Simulation summary

| Crystal | System | Method | Remark | Result |
|---|---|---|---|---|
| gaseous AlMe3(C2H4)⁺ | doublet, cation of: (ethylene)trimethylaluminium | ωB97X-D3(BJ) | - | net atomic charge of aluminum in the Hirshfeld scheme 0.57 e; lowest Hirshfeld charge on a single methyl ligand -0.09 e; most positive methyl ligand charge (Hirshfeld) 0.26 e; Hirshfeld partial charge on the coordinated ethylene 0.36 e; Hirshfeld spin on Al 0.13; min. Hirshfeld spin pop., single CH3 ligand 0.06 |
| Mo(110), with half a layer of O in threefold hollows (2×1) | surface O atom (bonded to 3 Mo, and to Ga of the adsorbate; 0.1 Å above the adsorbate-free surface's top heavy atom) beside intact adsorbed GaMe3, coverage 0.89 per nm² | r2SCAN+rVV10 | at best metastable, as a reacted form is lower | min. O-Mo bond distance 2.08 Å; length of the longest oxygen–molybdenum bond 2.11 Å; d(O–Ga_ads) 2.04 Å |
| neutral Na atom interacting with a neutral Rh atom in vacuum | lowest-lying state found, measured from the free-atom dissociation limit | scalar-relativistic PBE0 | not checked against measurements | pair potential V(r) at r = 1.8 Å 2.102 eV; pair potential V(r) at r = 2 Å 0.483 eV; pair potential V(r) at r = 2.2 Å -0.521 eV; pair potential V(r) at r = 2.4 Å -1.015 eV |
| (111)-plane intrinsic stacking fault in a random ZnSe0.5Te0.5 solid solution with the zinc blende structure | no solute redistribution | HSE06 on r2SCAN geometries | the same calculation in r2SCAN missed its lab check | excess energy of the fault per unit area 15.0 mJ/m² |